ScHf3Pt4Ge4 (P-43m), neutral Hf vacancy / r²SCAN / vacancy-induced change in total magnetic moment 0.00 Bohr magnetons
NiIr4Ga3 (No. 139), neutral nickel vacancy (V_Ni) / r²SCAN / vacancy-induced change in total magnetic moment -1.28 Bohr magnetons
Sc7Ga(AsO4)8 (No. 12), neutral oxygen vacancy (V_O) / r²SCAN / vacancy-induced change in total magnetic moment 0.00 Bohr magnetons
IrOsSbTeSeS (Pc), neutral Te vacancy / r²SCAN / vacancy-induced change in total magnetic moment 0.00 Bohr magnetons
LaMnSbO6 (No. 149), neutral oxygen vacancy (V_O) / r²SCAN+U / vacancy-induced change in total magnetic moment 0.00 Bohr magnetons
Zr7RhCdIn (No. 123), neutral indium vacancy (V_In) / r²SCAN / vacancy-induced change in total magnetic moment 3.47 Bohr magnetons
aluminum chromate (No. 14), neutral oxygen vacancy (V_O) / r²SCAN / vacancy-induced change in total magnetic moment 0.00 Bohr magnetons
ordered KHf0.5Zr1.5N3 (No. 38), neutral nitrogen vacancy (V_N) / r²SCAN / vacancy-induced change in total magnetic moment 0.00 Bohr magnetons
Ca7LaW7SbO32 (No. 81), neutral oxygen vacancy (V_O) / r²SCAN / vacancy-induced change in total magnetic moment 0.00 Bohr magnetons
Al2GeTe (No. 122), neutral aluminum vacancy (V_Al) / r²SCAN+rVV10 / vacancy-induced change in total magnetic moment 1 Bohr magnetons
Bi3IrSi4Te12 (No. 146), neutral bismuth vacancy (V_Bi) / r²SCAN+rVV10 / vacancy-induced change in total magnetic moment 0.00 Bohr magnetons
BaLa2ZnSe5 (No. 140), neutral selenium vacancy (V_Se) / r²SCAN+rVV10 (remark: unsure) / vacancy-induced change in total magnetic moment 0.00 Bohr magnetons
Hf7Ta2N9 (No. 225), neutral nitrogen vacancy (V_N) / r²SCAN / vacancy-induced change in total magnetic moment 0.00 Bohr magnetons
Sr2In2S3 (No. 199), neutral sulfur vacancy (V_S) / r²SCAN+rVV10 / vacancy-induced change in total magnetic moment 0.00 Bohr magnetons
RuTaO4 (No. 109), neutral oxygen vacancy (V_O) / r²SCAN / vacancy-induced change in total magnetic moment 0.00 Bohr magnetons
RbCdAs (No. 194), neutral cadmium vacancy (V_Cd) / r²SCAN / vacancy-induced change in total magnetic moment 0.00 Bohr magnetons
BaPbO2 (No. 14), neutral lead vacancy (V_Pb) / r²SCAN / vacancy-induced change in total magnetic moment 0.00 Bohr magnetons
CaMnSiO5 (C2/c), neutral O vacancy / B3LYP / vacancy-induced change in total magnetic moment 0.00 Bohr magnetons
LuY9Co8Al6 (Pm), neutral Y vacancy / r²SCAN / vacancy-induced change in total magnetic moment 0.29 Bohr magnetons
pyrochlore Y2Mn2O7, neutral oxygen vacancy (V_O) / r²SCAN / vacancy-induced change in total magnetic moment 2 Bohr magnetons
Ca2CuAlAs2Se (No. 10), neutral selenium vacancy (V_Se) / r²SCAN / vacancy-induced change in total magnetic moment 0.00 Bohr magnetons
Zr4CN (No. 109), neutral nitrogen vacancy (V_N) / r²SCAN / vacancy-induced change in total magnetic moment 0.00 Bohr magnetons
Mo3S4 (No. 148), neutral sulfur vacancy (V_S) / r²SCAN / vacancy-induced change in total magnetic moment 0.00 Bohr magnetons
Mg12GeAs3N4 (No. 229), neutral nitrogen vacancy (V_N) / r²SCAN / vacancy-induced change in total magnetic moment 0.00 Bohr magnetons